Simulation summary

formula	space group	case	method	remark	surface formation energy [J m⁻²]
HfTaAu (100) surface	P4/nmm	10.3 Å film	PET-OMAD-S (machine-learned potential)	-	2.2
ScNi2Sb (10-10) surface	P63/mmc	3.6 Å film	HSE	doubtful: it includes the strain energy of another functional's geometry	1.9
Co2Ni	I41/amd	(001) surface, 10.3 Å film	r²SCAN	-	2.5
Ta2Al (101) surface	I4/mcm	5.9 Å film	PET-MAD-S 1.6 (machine-learned potential)	-	2.7
Fe2Al3	I4/mmm	(001) surface, 14.2 Å film	WC	doubtful: it includes the strain energy of another functional's geometry	1.4
K5CuSb2 (10-10) surface	R-3m	8.5 Å film	GGA-PBEsol	-	0.4
Zr4Co (010) surface	Ibam	12.6 Å film	EAM (force field)	-	1.4
Ag9Cu (110) surface	P4/mmm	8.1 Å film	MACE-MPA-0 (machine-learned potential)	-	0.8
Au5Cu4Ga2	C2/m	(100) surface, 8.5 Å film	optB88-vdW	doubtful: it includes the strain energy of another functional's geometry	1.3
Hf2RuSi2 (010) surface	C2/m	6.0 Å film	HISS	doubtful: it includes the strain energy of another functional's geometry	2.8
VTa2NbC4 (11-20) surface	R-3m	7.7 Å film	r2SCAN+SOC	doubtful: it includes the strain energy of another functional's geometry	3.4
Nb5VW4	P4/mmm	(101) surface, 12.5 Å film	MACE-MPA-0 (machine-learned potential)	-	3.1
Nb5W3	P4/mmm	(110) surface, 9.1 Å film	HSE	doubtful: it includes the strain energy of another functional's geometry	2.8
PdNiSn2 (10-10) surface	P-3m1	3.5 Å film	AM05	doubtful: it includes the strain energy of another functional's geometry	1.2
Ti3S (010) surface	Cmcm	9.2 Å film	LDA	doubtful: it includes the strain energy of another functional's geometry	2.3
BaMg2S3 (010) surface	Immm	5.2 Å film	GAM	doubtful: it includes the strain energy of another functional's geometry	0.3
In3AsS3	Cm	(010) surface, 6.1 Å film	r²SCAN	-	0.5
CoGeTe (001) surface	Pbca	5.5 Å film	HISS+SOC	doubtful: it includes the strain energy of another functional's geometry	0.8
NaInSe2 (11-20) surface	R-3m	4.0 Å film	GGA-PBEsol	-	0.2
LaRh2NiGa4 (10-10) surface	R-3m	6.0 Å film	GGA-PBEsol	-	1.6
Ti2Nb2C3	C2/m	(001) surface, 15.8 Å film	GGA-PBEsol	-	2.7
TiNbMo4Ru2 (11-20) surface	R-3m	8.8 Å film	PET-MAD-S 1.6 (machine-learned potential)	-	2.5
La6IrSn2	P-62m	(10-10) surface, 14.7 Å film	PET-OMat-S (machine-learned potential)	-	0.6
Y5Pd4In (110) surface	P4/mmm	4.9 Å film	r²SCAN	-	1.0
Rb2RuCl5Br	I4mm	(100) surface, 10.6 Å film	WC	doubtful: it includes the strain energy of another functional's geometry	0.2
TiZnGa	P-6m2	(11-20) surface, 16.7 Å film	HSEsol	doubtful: it includes the strain energy of another functional's geometry	1.7
WTi2O6	P-31m	(10-10) surface, 17.2 Å film	LDA	doubtful: it includes the strain energy of another functional's geometry	1.8
BaSr2O3 (100) surface	Immm	3.7 Å film	r2SCAN+D4	-	0.9
Ba2SeTe (11-20) surface	R-3m	9.5 Å film	r²SCAN	-	0.6
LaSe2	P21/c	(001) surface, 16.8 Å film	GGA-PBEsol	-	0.8
HfTi4C5 (110) surface	I4/mmm	8.7 Å film	PET-MAD-S 1.6 (machine-learned potential)	-	1.9
trigonal dilithium hexafluorozirconate (10-11) surface	-	6.3 Å film	GGA-PBEsol	-	0.3